Simulation summary

Calculations on an O atom (of a hydroxyl; neighbours Zn at 2.08 Å (which has 4 O), Ga at 2.13 Å (5 O), In at 2.18 Å (5 O); H at 0.974 Å; 0.97 Å from the defect) at interstitial H (charge +1; as a hydroxyl; nearest metals Zn at 2.5 Å, Ga at 2.5 Å, In at 2.6 Å, In at 3.4 Å and In at 3.4 Å) in amorphous InGaZnO4 with r2SCAN ΔSCF (remark: a learned potential made the glass; without the cell's charged background, about 0.2 eV higher per unit of positive charge) yield an O 1s core-level binding energy shift relative to the O average in the defect-free film of 1.52 eV.